## Cs3RhCl6 in No. 148
PET-MAD-S 1.6 (machine-learned potential) results
wavenumber of the lowest-lying optical phonon at the Brillouin zone centre (negative if imaginary): 42.40 cm⁻¹